Simulation summary

At the PBEsol level, InB2P2Sb (P3m1) shows a DOS within ~0.2 eV of EF of 0.175 states/eV per atom, a polycrystalline shear modulus in the Voigt-Reuss-Hill approximation of 47.33 GPa, a VRH Young's modulus of 121.0 GPa, an elastic tensor component C11 of 138.1 GPa, an elastic tensor component C12 of 57.23 GPa and an elastic tensor component C13 of 53.44 GPa.
According to r2SCAN+rVV10, Cu2RhTi (I4/mmm) has a DOS within ~0.2 eV of EF of 0.395 states/eV per atom and an average vF of 4.084 10⁵ m/s.
At the PBEsol level, Hf2N (I4_1/amd) shows a DOS within ~0.2 eV of EF of 0.416 states/eV per atom, a Drude ħω_p (rms average over x, y and z) of 3.568 eV, a ħω_p,c of 3.878 eV, an orientationally averaged ρλ figure of merit of 17.12 10⁻¹⁶ Ω m², a basal-plane resistivity scaling figure of merit (ρ0λ) of 16.81 10⁻¹⁶ Ω m² and an out-of-plane (c-axis) ρλ product of 17.76 10⁻¹⁶ Ω m².
According to optPBE-vdW, MoTa7 (Cmmm) ((010) plane strained biaxially by -2.4%) has a DOS within ~0.2 eV of EF of 1.221 states/eV per atom, an energy relative to the unstrained structure of 17.81 meV per atom and an average in-plane stress (tensile positive) of -6.797 GPa.
At the LDA level, TiTaC2 (Pmmn) shows a DOS within ~0.2 eV of EF of 0.293 states/eV per atom.
According to r2SCAN, Ti2GaGe3 (Amm2) (+2.4% biaxial strain in the (001) plane, other dimensions held) has a DOS within ~0.2 eV of EF of 0.334 states/eV per atom, an energy relative to the unstrained structure of 17.85 meV per atom and an average in-plane stress (tensile positive) of 7.005 GPa.
At the BLYP level, V2GaC (R-3m) shows a DOS within ~0.2 eV of EF of 0.633 states/eV per atom and an average vF of 3.096 10⁵ m/s.
According to optB86b-vdW, FeVSb (P6_3/mmc) (uniaxial strain ε = -1.5% along [1-100]) has a DOS within ~0.2 eV of EF of 1.418 states/eV per atom.